Within r2SCAN+rVV10, a W atom (bonded to 4 N, and to 2 O of the surface) of intact adsorbed W(NtBu)2(NMe2)2 on bare α-Al₂O₃ (0001) substrate (θ = 0.73 nm⁻²) is found to have a minimum bond distance r_min(W–N) of 1.75 Å, a longest W–N bond of 2.20 Å, a shortest adsorbate–surface W–O distance of 2.40 Å, a W-O bond length to surface (max) of 2.66 Å and a z coordinate relative to the highest non-hydrogen atom of the slab without adsorbate of 2.1 Å.